cubic GeInNa (space group F-43m), neutral Ge_i, 24-atom cell
functional: r²SCAN+SOC
average DOS within approximately ±0.4 eV of the Fermi level: 0.198 states/eV per atom